First-principles data

[DD-RSH-CAM] alpha-O2Te, copper at an interstitial site (remark: a lower state may be missing; less sure for a partly filled d or f shell; a charge may not be stable; the carriers may be the host's own; the host's gap may be too wide; this method missed its lab check): transition level above valence band (+3/+2) = 0.27 eV, transition level below conduction band (+3/+2) = 4.66 eV
[r2SCAN] GaInO4Zn (P2/m, No. 10), defect pair of nitrogen at the oxygen position and hydrogen at an interstitial site, Ga and Zn ordered in rows, charge 0, Cs symmetry, atom: the defect's N, with 1 H, 2 Ga and 1 Zn as neighbours: single-atom (Einstein) wavenumber (stiffest axis, with all other atoms held) = 946 cm-1, single-atom (Einstein) wavenumber (middle axis, with all other atoms held) = 668 cm-1, single-atom (Einstein) wavenumber (softest axis, with all other atoms held) = 579 cm-1
[ωB97M-V/SMD//B3LYP-D4] fourth transition state in the aqueous cleavage of the Si-N bond of Si(NH2)3-NH2 (a cluster model of silicon nitride) by HF with H3O⁺, 3 further explicit waters, etchant at 1 mol/L, its parts already together, associative path; at this point: Si-F forms: Si-N Wiberg bond order (bond to the leaving group) = 0.82, intrinsic atomic orbital charge on the central Si = 1.76 e, intrinsic atomic orbital charge on the leaving N = -1.06 e, Si-F Wiberg bond order (forming bond) = 0.14
[LAK on r²SCAN geometries] amorphous In-Ga-Zn oxide (In:Ga:Zn = 3:1:1), In atom (bonded to 6 O; 3.58 Å from the defect) at an O vacancy (charge +2; the missing O was bonded to 4 In; nearest metals In at 2.3 Å, In at 2.4 Å, In at 2.5 Å, In at 2.6 Å and In at 3.6 Å) (remark: such values missed their lab check, which had only other elements; a learned potential made the glass; the sign means little, as η is near 1): quadrupole coupling C_Q of ¹¹⁵In = -123 MHz
[PBEsol on HSE06 geometries] HfSiO4 (I41/amd), Si on Hf's site, charge +2, spin 1, about C1 symmetry, nucleus: Si with 4 O at 1.60 to 1.72 Å, 1.72 Å from the atom with the most spin (remark: a lower, rearranged state exists): net spin on the atom (in its Voronoi cell) = -0.007 electrons
[HSE06 + Boltzmann transport with a constant mean free path] SrZn5 (P6/mmm), r2SCAN structure (remark: not checked against measurements): transverse orbital magnetoresistance Δρ/ρ (averaged over three axes, with field times mean free path at 100 T nm) = 2.7 %, transverse orbital magnetoresistance Δρ/ρ (averaged over three axes, with field times mean free path at 1000 T nm) = 59 %, longitudinal orbital magnetoresistance Δρ/ρ (averaged over three axes, with field times mean free path at 100 T nm) = 1.0 %, longitudinal orbital magnetoresistance Δρ/ρ (averaged over three axes, with field times mean free path at 1000 T nm) = 17 %
[harmonic transition-state theory on r²SCAN+rVV10//rev-vdW-DF2] the reaction Ta(CH3)3Cl* → Ta(CH3)2Cl* + CH3* on N-terminated ε-TaN(10-11) (remark: the same calculation in rev-vdW-DF2 missed its lab check on barriers): log10 of the forward rate constant in s⁻¹ (200 °C) = 7.7, log10 of the forward rate constant in s⁻¹ (300 °C) = 8.6, log10 of the forward rate constant in s⁻¹ (400 °C) = 9.2, log10 of the backward rate constant in s⁻¹ (300 °C, per site at unit coverages) = 3.4
[transition-state theory on rev-vdW-DF2//r²SCAN+rVV10] amorphous TiO2 with 4.1 OH/nm², reaction Si(nPr)(OMe)3 → Si(nPr)(OMe)2* + OMe* (Si(nPr)(OMe)3 = trimethoxy(propyl)silane), lateral cell area 1.46 nm², under 10 Pa of gas (remark: this method missed its lab check on sticking probabilities; one patch of a glass that a learned potential made): log10 of the rate constant of the reaction from the adsorbed state in s⁻¹ (250 °C) = 7.5
[rev-vdW-DF2] reaction AlCpCl2* → AlCpCl* + Cl* on Al-terminated γ-TiAl(110) (remark: this method puts whole depositions too far uphill): reaction energy (each species adsorbed separately) = 0.16 eV
[r2SCAN] monoclinic O2Zr (P21/c, No. 14), vacancy on the zirconium sublattice, overall spin moment 1 μB when the defect charge is -1, 0 μB when it is -2, metastable arrangement when it is -1 (remark: one charge is never the lowest (negative U); from an extrapolated curve; such barriers missed their lab check, and real ones can be far lower): Marcus capture barrier (electron capture at charge -1) = 0.48 eV
[r²SCAN+rVV10] monolayer H-MoTe2 on a polar monolayer of CuInP2S6, √3×√3 on 1×1 cells, rotated by 30°, the polar layer strained to fit, the polar layer's dipole towards H-MoTe2, which lies on its side with the Cu (remark: not checked against measurements): valence band maximum relative to the vacuum above (at Γ in the supercell's folded zone) = -5.079 eV, share of the valence band maximum on layer 1 from the bottom = 0.00 %, share of the valence band maximum on layer 2 from the bottom = 100 %, conduction band minimum relative to the vacuum above (at Γ in the supercell's folded zone) = -3.889 eV, share of the conduction band minimum on layer 1 from the bottom = 0.00 %, share of the conduction band minimum on layer 2 from the bottom = 100 %
[ωB97M-V//ωB97X-D3(BJ)] Nb-atom loss from Nb(SH)⁻ to give SH⁻ in the gas phase (remark: not checked against measurements; a ground state's spin is unsure): dissociation energy at 0 K = 2.18 eV